Formula; Method; Density [g/cm^3]; avg. NN distance rNN [angstrom]; Unit-cell edge length a [angstrom]; Average As-site bond length (4 nearest neighbors) [angstrom]
half-Heusler ZrCoAs; PBEsol; 7.785; 2.498; 5.769; 2.498